{"formula": "Fe₅Ir", "sg": "C2/m", "xc": "MACE-MPA-0 (machine-learned potential)", "remark": "without LO-TO splitting", "top zone-centre optical mode [cm^-1]": 266}
{"formula": "NH₄At", "sg": "Imm2", "case": "+2% biaxial strain parallel to (001), zero out-of-plane strain", "xc": "N12", "calculated smallest direct gap [eV]": 3.029}
{"formula": "HgCd3SSe3", "sg": "Cm", "xc": "PBEsol", "enthalpy of formation [eV per atom]": -0.49}
{"formula": "CdGaAsTe", "sg": "R3m", "xc": "LDA", "electronic DOS in a window of about ±0.2 eV centered on the Fermi energy [states/eV per atom]": 0.060}